(10-10) Sc3CoGa3Sn2 surface [P-62m], 18.0 Å slab | GGA-PBEsol | calculated band gap: 0.00 eV